compound  space group  theory  result
KPbAlCl6  No. 149  r2SCAN shifted to the HSE06 gap with spin–orbit coupling  E_onset (direct absorption, α = 1/μm) 4.47 eV; calculated onset–gap separation (E_onset − E_gap) 0.04 eV; E_onset (direct absorption, α = 10/μm) 4.53 eV; direct absorption coefficient at 589 nm 0.00 per μm; ideal PCE at 0.5 μm absorber thickness (direct transitions only) 0.0 %
Mn2Al3  No. 213  r²SCAN  mean Bader charge on manganese atoms -0.68 e; mean Bader charge on aluminum atoms 0.45 e
Pd4In3Sn  No. 229  r²SCAN  average Bader volume per Pd atom 18.4 Å3; average Bader volume per In atom 16.5 Å3; average Bader volume per Sn atom 18.1 Å3
K2Zn3Cl8  No. 12  r2SCAN+rVV10  calculated bandgap energy 4.79 eV
RbAs2Cl8  No. 12  r2SCAN+rVV10  formation energy per atom -1.02 eV/atom
CsCeF5  No. 14  r²SCAN  average Bader volume per Cs atom 34.2 Å3; average Bader volume per Ce atom 14.3 Å3; average Bader volume per F atom 14.5 Å3
NaSrP  No. 189  HSE  calculated E_g^dir 2.04 eV; calculated band gap in the presence of spin-orbit coupling 2.04 eV
ZnGa2Al2  No. 72  r²SCAN  density of states at the Fermi level 0.30 per eV per atom